Simulation summary

We ran GGA-PBEsol on Ge2 Hf1 Ta1 V2 [P4mm] and found that its lowest optical phonon at the zone centre (negative if imaginary) is 81.43 cm⁻¹.

When Ge5 O12 Si1 [Cm] (P = 6 GPa) is calculated with rigid-ion Morse (force field), the volume is 12.9 Å³ per atom.

When Hg1 N1 Ta3 [Cmcm] is calculated with r2SCAN meta-GGA, the density is 16.16 g/cm³, the mean distance to the nearest neighbour is 2.281 Å, the lattice constant a is 3.034 Å, the lattice constant b is 11.19 Å, the lattice constant c is 9.167 Å and the mean distance from the Hg site to its 8 nearest neighbours is 2.925 Å.

When C1 Nb1 Zr1 [P-3m1] (P = 5 GPa) is calculated with r2SCAN meta-GGA, the density of states within about 0.4 eV of the Fermi level is 0.642 states/eV per atom.